Calculated properties

formula  method  remark  ΔE(terrace → step foot) [eV]
homoepitaxial Cu adatom at a close-packed step of Cu(100), Al solute atoms sitting in every other site of the step edge  RPBE  the added element's arrangement is assumed  -0.300